Simulation summary

Crystal, Symmetry, System, Theory, Remark, Total hafnium spin population [electrons], Total lutetium spin population [electrons], Total oxygen spin population [electrons], Total scandium spin population [electrons]
monoclinic hafnium(IV) oxide, P2_1/c, "scandium atom occupying a hafnium lattice site complexed with a lutetium atom occupying a hafnium lattice site, charge -1, spin 1/2, about C1 symmetry", PBEsol on HSE06 geometries, this charge is never the stable one, -0.03, 0.01, 1.03, -0.01